DFT results

Task: estimate the HSE03 result for TiGe2O6 in C2.
Answer: calculated minimum direct band gap 5.793 eV